{"formula": "As2SO", "sg": "P-1", "xc": "rVV10", "density of states within about 0.4 eV of the Fermi level [states/eV per atom]": 0.175, "shear modulus (Hill average) [GPa]": 10.17, "Young's modulus (Hill average) [GPa]": 26.65, "highest zone-centre vibration of the computed cell [cm⁻¹]": 530.9, "Poisson's ratio (Hill average)": 0.310}
{"formula": "AgCu", "sg": "R-3m", "xc": "MS0", "density of states within about 0.4 eV of the Fermi level [states/eV per atom]": 0.280}